Simulation summary

Task: estimate the band alignment (HSE06, as a correction to r2SCAN+rVV10) result for the (10-13) h-BaTiO3 surface (remark: the crystal distorts in a learned potential).
Answer: lower of the electron and hole barriers from rutile TiO2 at the HSE06 level -1.65 eV, energy barrier for hole transfer from rutile-phase TiO2 calculated with HSE06 -1.65 eV and HSE06 conduction band minimum of the most stable surface referenced to the rutile TiO2 CBM 1.59 eV